DFT results

Q: What does r²SCAN give for the La-Cu-Pt compound LaCuPt$_4$ [Cmmm]?
A: The mean distance from Pt to its 6 nearest neighbours is 2.682 Å.

Q: What does GGA-PBEsol give for Sn$_3$PtS$_3$Se$_3$Te$_2$ [Pm]?
A: The mean distance from Pt to its 6 nearest neighbours is 2.445 Å and the mean distance from Sn to its 6 nearest neighbours is 2.754 Å.

Q: What does GGA-PBE give for LaNiPt4 [Cmmm]?
A: The mean distance from Pt to its 6 nearest neighbours is 2.683 Å.

Task: estimate the rev-vdW-DF2 result for Pt$_4$SSe$_4$Te$_3$ [Pm].
Answer: mean distance from Pt to its 6 nearest neighbours 2.655 Å

Task: estimate the GGA-PBE result for Pt$_6$GeSi$_5$ [Pm].
Answer: mean distance from Pt to its 6 nearest neighbours 2.550 Å